[r2SCAN+rVV10] NbFeTe5 [Cmcm]: largest spin moment within a sphere = 2.54 μB, best other order less best altermagnet = -30 meV per magnetic atom
[r2SCAN] Na2PbPuS4 [P2/m]: largest spin moment within a sphere = 4.10 μB
[r2SCAN+U] RhCoCa3O6 [C2/c]: largest spin moment within a sphere = 2.65 μB, best other order less best altermagnet = -33 meV per magnetic atom; vs experiment: RhCoCa3O6 (R-3c): ordered moment 3.7 μB (for Co, along c, ordered trigonal prismatic Co site, neutron diffraction)
[r2SCAN] Fe2Ba3O5Te [P4/mmm]: largest spin moment within a sphere = 3.58 μB
[r2SCAN+rVV10] FeY4Cl4 [C2/c]: largest spin moment within a sphere = 2.18 μB
[r2SCAN] Sc4CoNi2 [R-3m]: largest spin moment within a sphere = 0.98 μB
[r2SCAN] Na2Gd2Ti3O10 [I4/mmm]: largest spin moment within a sphere = 6.91 μB
[r2SCAN+U] HfMnF6 [Fm-3m]: largest spin moment within a sphere = 4.29 μB
[r2SCAN] V3Sb4 [C2/m]: largest spin moment within a sphere = 2.08 μB
[r2SCAN] Pd12Mn3Zr [P4/mmm]: largest spin moment within a sphere = 4.21 μB
[r2SCAN+U] PuYO5 [C2/c]: largest spin moment within a sphere = 1.10 μB, best other order less best altermagnet = -2.0 meV per magnetic atom
[r2SCAN+U] Rb3MgNi2F9 [P-3m1]: largest spin moment within a sphere = 1.76 μB
[r2SCAN] Al2CoTa3N [Fd-3m]: largest spin moment within a sphere = 0.88 μB, best other order less best altermagnet = -8.9 meV per magnetic atom
[r2SCAN+U+rVV10] VAgRb2Br6 [C2/m]: largest spin moment within a sphere = 1.87 μB
[r2SCAN] Ru2CoCaB2 [Cmmm]: largest spin moment within a sphere = 1.60 μB
[r2SCAN] Ti5TaIn4 [P4/mmm]: largest spin moment within a sphere = 0.89 μB